{"compound": "aqueous [Ga(NH2OH)(H2O)5]³⁺", "system": "octahedral, singlet, ligand bound by 1 O on N, protonated at amine N; ligand, in any protonation state: hydroxylamine", "method": "ωB97M-V/SMD//B3LYP-D4 with no outer waters", "Wiberg bond order from Ga to the ligand's O on N": 0.54, "lowest Wiberg bond order from Ga to water": 0.38, "highest Wiberg bond order from Ga to water": 0.39}